LDA run on HfO2 in space group Pca2₁ (No. 29), +1% biaxial strain in the (101) plane of the film (remark: not checked against measurements) finished: direction-averaged clamped-strain static permittivity = 21.9, static relative permittivity εr along the film normal at constant strain = 20.0, ⟨ε∞⟩ = 5.16, static dielectric constant for E ∥ a (long axis), clamped cell = 19.4, low-frequency dielectric constant along [010], clamped cell = 24.9, ε33^S (static, polar axis c) = 21.5
transition-state theory on r²SCAN+rVV10 run on amorphous SiO2 of low density, one He atom, at one cell's bottleneck, in a ring of 9 Si and 9 O atoms, centred 2.69 Å from the nearest atom of the undisturbed glass, closest contact He to O 2.71 Å (remark: not checked against measurements; the glass is a bond-switching model; may be far too high, as there is hardly a barrier; uncertain by an order of magnitude or more; a real film may be far more permeable) finished: log₁₀ gas permeability in mol·m/(m²·s·Pa), that cell, dilute limit, 25 °C = -12.7, log₁₀ gas permeability in mol·m/(m²·s·Pa), that cell, dilute limit, 200 °C = -12.5, log₁₀ gas permeability in mol·m/(m²·s·Pa), that cell, dilute limit, 400 °C = -12.4, log₁₀ gas permeability in mol·m/(m²·s·Pa), that cell, dilute limit, 900 °C = -12.3
transition-state theory on ωB97M-V//r²SCAN+rVV10 run on NH2/NH-terminated amorphous Si3N4 (4.3 NH2/nm², 4.3 NH/nm²), tricarbonyl(2,3-dimethylbutadiene)ruthenium adsorbed on a full inhibitor layer of acetic acid (bound by AcOH + NH2* → C2H3O2* + NH3; 4.3 per nm²), less one molecule per cell,, A = 1.16 nm², P = 10 Pa (remark: not checked against measurements; one patch of a glass that a learned potential made; the slab has a lower form; with estimated vibrations) finished: log10(θ) at adsorption-desorption equilibrium for the intact molecule, 250 °C, reactions ignored = -7.5
PBEsol on HSE06 geometries run on 4H-SiC, tungsten-for-silicon substitution, 4H polytype, charge 0, spin 1, on the quasi-cubic site of Si, about C3v symmetry, nucleus: Si with 4 C at 1.87 to 1.89 Å, 3.2 Å from the atom with the most spin, mean of 3 alike finished: Voronoi atomic spin population ρ = 0.025 electrons
r²SCAN+rVV10//rev-vdW-DF2 run on gaseous Ga2(NHtBu)2Cl4 in the saturated vapor over solid Ga2(NHtBu)2Cl4, molecular solid, space group: P21/c, formula units per primitive cell: 2 (remark: the same calculation in rev-vdW-DF2 missed its lab check on differences between like compounds; melting and decomposition are ignored; a very soft mode may overstate the entropy and pressure) finished: amount fraction at the temperature at which the equilibrium vapour pressure is 1 Torr = 1
scalar-relativistic PBE0 run on Cs–Re pair (neutral atoms, isolated), lowest-lying state found, measured from the free-atom dissociation limit (remark: not checked against measurements; lacks spin-orbit coupling, which matters here) finished: V(r = 1.2 Å) = 139.2 eV, V(r = 1.3 Å) = 91.80 eV, V(r = 1.4 Å) = 60.74 eV, V(r = 1.5 Å) = 40.43 eV, V(r = 1.6 Å) = 26.72 eV, V(r = 1.8 Å) = 11.22 eV
DD-RSH-CAM run on CuAu-ordered GaAlAs2 (space group P-4m2), B on As's site, an ordered alloy (remark: may be too deep) finished: charge-state transition level (0/-1) referenced to the VBM = 0.37 eV, charge-state transition level (0/-1) under the CBM = 1.67 eV, charge-state transition level (-1/-2) referenced to the VBM = 0.66 eV, charge-state transition level (-1/-2) under the CBM = 1.37 eV
transition-state theory on RPBE//r²SCAN+rVV10 run on Si(111):H with one H per top Si, etch step (*Si)GeH3 + HCl(g) → *SiH + GeH3Cl(g) (HCl breaking the last Ge-Si back bond), 1.15 nm² surface cell (remark: r2SCAN+rVV10 missed its lab check on barriers) finished: common logarithm of the reaction frequency per free site in s⁻¹ at 25 °C, gas supplied at 1 Torr = -29.3, common logarithm of the reaction frequency per free site in s⁻¹ at 250 °C, gas supplied at 1 Torr = -15.7, common logarithm of the reaction frequency per free site in s⁻¹ at 600 °C, gas supplied at 1 Torr = -8.3
scalar-relativistic r²SCAN run on Li–Ne pair (neutral atoms, isolated), lowest-lying state found, measured from the free-atom dissociation limit (remark: not checked against measurements) finished: V(r = 0.25 Å) = 483.5 eV, V(r = 0.3 Å) = 326.5 eV, V(r = 0.35 Å) = 233.1 eV, V(r = 0.4 Å) = 175.3 eV, V(r = 0.45 Å) = 137.8 eV, V(r = 0.5 Å) = 111.2 eV
r²SCAN ΔSCF on r²SCAN+rVV10 geometries run on bare Ru(0001) slab, O atom (in Cl2MoO; bonded to Mo, and to Ru of the surface) of the adsorbed product of the step MoO2Cl2 → MoOCl2* + O*, areal coverage of 0.99 per square nanometer (remark: not checked against measurements; the product may have lower forms) finished: chemical shift of the oxygen 1s binding energy relative to oxygen bonded to molybdenum in MoO2Cl2 vapour, corrected by adding the work function of the adsorbate-free surface = -3.18 eV, O 1s XPS shift due to initial-state effects, relative to Mo-bound O in MoO2Cl2 vapor, after adding the work function of the surface without adsorbate = -0.07 eV, final-state contribution to the O 1s core-level shift relative to O bonded to Mo in gas-phase MoO2Cl2, with the work function of the adsorbate-free surface added = -3.11 eV
PBEsol run on Pca2₁ ZrO2 with 6.25% Al on cation sites and compensating vacancies on 1.56% of O sites, dopants filling adjacent cation planes perpendicular to the b axis in turn, zero stress, Zr30Al2O63 supercell, single domain, axis 1 ∥ long axis, axis 3 ∥ P (fluorite reference) (remark: not checked against measurements) finished: elastic stiffness constant C11 = 304 GPa, elastic stiffness constant C22 = 367 GPa, elastic stiffness constant C33 = 368 GPa, elastic stiffness constant C23 = 124 GPa, elastic stiffness constant C13 = 96 GPa, elastic stiffness constant C12 = 126 GPa
PBEsol ΔSCF on r²SCAN+rVV10 geometries run on bare W(110) slab, surface W atom (bonded to 10 W, and to Xe of the adsorbate; level with the adsorbate-free surface's top heavy atom) beside reacted XeF2 (split into Xe (on W) and 2 × F (on W)), areal coverage of 0.88 per square nanometer (remark: its lab check passed, but had no case like this; other products may be lower) finished: W 4f7/2 XPS peak position on a Fermi-referenced binding-energy scale calibrated with one measured line = 31.15 eV, tungsten 4f7/2 core-electron binding energy shift (ΔCEBE) from the same level in the substrate = -0.24 eV
r2SCAN run on a-InGaZnO4 cooled at a rate of 3 × 10¹² K/s, O atom (bonded to 1 In, 2 Ga and 1 Zn; 3.19 Å from the defect) at an O vacancy holding one H (charge +1; as H on metal; the missing O was bonded to 2 Ga and 2 Zn; nearest metals Zn at 1.6 Å, Zn at 2.2 Å, Ga at 2.3 Å, Ga at 2.6 Å and Ga at 3.5 Å) (remark: not checked against measurements; a learned potential made the glass; without the cell's charged background, about 0.2 eV higher per unit of positive charge; with the core hole its sign may differ) finished: O 1s XPS binding energy shift (initial-state approximation) referenced to the mean of all O sites in the defect-free film = 0.21 eV, change in the atom's initial-state O 1s binding energy on introducing the defect = 0.20 eV
LDA run on tetragonal (P42/nmc) ZrO2 with Ba on 3.12% of the cation sites and compensating vacancies on 1.56% of the O sites, clamped to the polar phase's (001) plane at -3% biaxial strain, in its own lowest orientation, one quasi-random Zr31BaO63 cell (remark: not checked against measurements) finished: ⟨ε∞⟩ = 5.54
r²SCAN on PBEsol geometries run on Mo (space group Im-3m, cubic), substitutional Y on the Mo site at the 1/2⟨111⟩ edge dislocation, b = 1/2⟨111⟩, ξ ∥ ⟨112⟩, (110) glide plane, defect repeated periodically every 7.7 Å along the line (remark: this method missed its lab check in other metals) finished: Eb to the dislocation, positive if attractive = 1.91 eV
rev-vdW-DF2 run on reaction AlH2(CH3)* → AlH2* + CH3* on Al-terminated γ-TiAl(110) (remark: this method missed its lab check) finished: energy barrier for the surface reaction from the adsorbed initial state = 0.95 eV, apparent activation energy relative to the gas-phase reactant = -1.08 eV